Simulation summary

CsKNa2Te2 in P4mm was studied in DFT-LDA, where its calculated E_gap equals 1.67 eV.

Within HSE06 hybrid DFT, CdAu2Al in P4/mmm, tetragonal is found to have a bulk modulus of 112 GPa.

Within rigid-ion Morse (force field), Ba3MgO4 in Pm-3m, cubic is found to have a Debye temperature from elastic constants of 303.8 K.

Within DD-RSH-CAM, cubic AlSb is found to have a calculated E_gap of 1.77 eV. Measurements on it find a band gap of 1.62 eV (cubic, 298 K).